DFT results

tetragonal LiTi4N4 (lithium titanium nitride) (space group I4/mmm), spin-orbit: if heavy by phonons alone in r2SCAN, at 300 K → ρph(300 K) from r2SCAN with any SOC correction 29.29 μΩ·cm, conduction-electron mean free path at room temperature calculated with r2SCAN plus any correction for spin-orbit interaction 3.6 nm
Sn2SeS (space group Pmc21), temperature: 900, bands: hse06, carriers: electrons, doping: 19 by strained cells' stresses (r2SCAN+rVV10) → longitudinal modulus used as AMSET input 59 GPa
orthorhombic CaZnNI (space group Pbca), temperature: 300 by Boltzmann equation in PET-MAD, on a structure that the potential relaxed and DFT didn't → off-diagonal share of the lattice thermal conductivity at room temperature in an MLIP-based BTE calculation 41.57 %, Γ_4ph/Γ_total of heat-carrying modes (300 K, BTE, ML potential) 15.0 %, MFP below which phonons contribute 50% of κ_lat at room temperature (ML potential, BTE) 2.1 nm, MLIP lattice thermal conductivity in the a direction at room temperature from the phonon BTE 0.75 W/(m·K), lattice thermal conductivity κb at room temperature from BTE calculations with an ML potential 1.31 W/(m·K), κL,c(300 K) from MLIP + phonon BTE 0.56 W/(m·K)
orthorhombic TlAl3As4 (thallium aluminum arsenide) (space group Pmn2_1) by r2SCAN+rVV10 → magnetic moment 0.00 Bohr magnetons per atom
Hf7Zr8GeO32 (space group I-42m) by HSE → formation energy per atom -3.46 eV atom⁻¹
monoclinic MgGa4Al7Nb3O24 (space group Cm) by r2SCAN, of the electrons alone, at long wavelengths → optical anisotropy Δn 0.432, optical refractive index 2.004
monoclinic intermetallic Mo4Ga3Al17 (space group C2) by GGA-PBEsol → B0 126 GPa
orthorhombic CsYHf2Te6 (cesium yttrium hafnium telluride) (space group Cmc2_1), temperature: 900, bands: hse06, carriers: holes, doping: 19 by strained cells' stresses (r2SCAN+rVV10) → longitudinal modulus used as AMSET input 33 GPa
BeGa2O4 (space group Pnma) by HSE → formation energy per atom -2.21 eV atom⁻¹
Ag2CuO4 (space group P21/c) by r2SCANh → magnetic moment 0.13 Bohr magnetons per atom
tetragonal HfSnO4 (hafnium tin oxide) (space group P-42_1m) by r²SCAN → shear modulus G 102 GPa, Young's modulus of elasticity 264 GPa
orthorhombic BaGaGeSi4 (space group Pnma) by r²SCAN → formation energy per atom -0.21 eV atom⁻¹